formula	case	theory	mean O–Si distance (defect O to 3 Si neighbours) [angstrom]
4H-SiC	pair made of a Ge-on-Si substitution and an O-on-C substitution, 4H polytype, charge +2, C3v symmetry	HSE06 at r²SCAN's lattice	1.938